crystal	symmetry	system	functional	remark	result
Bi2WO6	Aea2	(100) surface, ending in half a plane of O over O, Bi, W, Bi, O and 4 O	DFT-r2SCAN	-	E_surf 0.8 J m-2
UPdSn (10-10) surface	#194	terminated by PdSn over 2 U	DFT-r2SCAN	-	U magnetic moment (topmost sites, within atomic spheres) 2.49 μ_B
SnTa2O6	#15	point defect Sn_i	r2SCAN with HSE06 band edges	further charges may be stable	300 K emission peak width (FWHM) for capture of a CBM electron by the +3 charge state 0.42 eV
Y6TeO12	#148	point defect Te_i, at the chemical potential limit most favorable to the defect	r2SCAN with HSE06 band edges	further charges may be stable	energy of formation for net charge +6 with the electron chemical potential at the VBM -5.75 eV; energy of formation for net charge +5 with the electron chemical potential at the VBM -3.94 eV; energy of formation for net charge +4 with the electron chemical potential at the VBM -3.32 eV; energy of formation for net charge +3 with the electron chemical potential at the VBM -0.82 eV; energy of formation for net charge +2 with the electron chemical potential at the VBM 1.02 eV
Rb3Au3Sb2 (0001) surface	#166	terminated by half a plane of Rb over Sb, from the bulk band edges	DFT-HSE06	-	E_vac − E_CBM 1.6 eV
baddeleyite (zirconia)	-	(Ca_Zr–Si_Zr) defect complex	DFT-HSE06	some electrons of Ca_Zr–Si_Zr(-3) may be the host's own	Eb for (Ca_Zr–Si_Zr)[3-] from Ca_Zr[2-] + Si_Zr[-] (positive if bound) 0.18 eV
TiCuBi	Pmma	-	r2SCAN+rVV10	-	energy cost of exfoliation per unit area (ΔE_exf) 28.1 meV/Å²; E_exfoliation 59 meV atom⁻¹; exfoliation energy from a more stable stacking 29.9 meV/Å²; monolayer density of states at the Fermi level 0.49 per eV per atom; monolayer work function 4.12 eV
GeSiF6	#69	-	DFT-HSE06	-	theoretical band gap energy Eg of the free-standing monolayer 6.01 eV
CaAl2O4 (monocalcium aluminate)	#11	(010) surface plane, terminated by CaAl2O4 over CaAl2O4, from the bulk band edges	DFT-HSE06	-	E_vac − E_CBM -0.6 eV
Na2GeTeO6 (10-11) surface	#163	terminated by O over Na, from the bulk band edges	DFT-HSE06	-	ionization potential 8.0 eV
Sr2VO4Cl	Pbcm	(011) surface, ending in O over Cl, from the bulk band edges	DFT-HSE06	-	ionization potential 7.6 eV
Sr2Bi3 (010) surface	#52	terminated by half a plane of SrBi over Bi	r2SCAN+rVV10	-	outward relaxation of surface Sr atoms relative to the slab center -0.28 angstrom; outward relaxation of surface Bi atoms relative to the slab center -0.08 angstrom